crystal, symmetry, functional, result
PdTa6Sb, Cmcm, PBEsol, mass density 14.46 g/cm3; signed distance to the hull of all other phases (positive above) 117 meV per atom; electronic density of states at the Fermi level N(E_F) 0.77 per eV per atom
InCuBaS3, Pmn2_1, r2SCAN+rVV10, volume 24.6 Å^3/atom